DFT results

[revTPSS] monoclinic Sn3Ge4Te7 [No. 12], -1.5% (010) biaxial strain: computed bandgap = 0.00 eV
[LDA] trigonal GeSSe [No. 156]: volume per atom = 20.0 A^3/atom
[MACE-MPA-0 (machine-learned potential)] GeSi3O8 [C2], -2.4% biaxial strain in the (100) plane, other dimensions held: energy relative to the unstrained structure = 2.315 meV per atom, average in-plane stress (tensile positive) = -1.009 GPa
[r²SCAN] YSc4GaN6 [Cmmm], +1.6% biaxial strain in the (010) plane, other dimensions held: mean nearest-neighbor separation = 2.226 Å, d_min(Ga–first shell) = 2.214 Å, maximum distance from Ga to its first-shell neighbors = 2.318 Å
[GGA-PBE] CrBr3 (chromium tribromide), two-dimensional crystal: valence band maximum below the vacuum level = 6.30 eV
[r²SCAN] monoclinic TiV2HfSi8 [No. 8], +1% (001) biaxial strain: a-axis length = 13.70 Å, lattice parameter b = 3.541 Å, cell parameter along the c axis = 7.048 Å, density = 5.370 g/cc, mean nearest-neighbor separation = 2.478 Å, d_min(Si–first shell) = 2.369 Å
[GGA-PBEsol] AlN [F-43m]: Voigt–Reuss–Hill shear modulus = 119.5 GPa, modulus of elasticity (Hill average) = 299.5 GPa, C11 = 287.9 GPa, C12 = 159.0 GPa, C44 = 180.6 GPa; vs experiment: AlN (P63mc): shear modulus = 131 GPa, Young's modulus = 330 GPa (substrate ceramic)
[GGA-PBEsol] Mg3ZnTe4 [R-3m]: enthalpy of formation = -0.63 eV/atom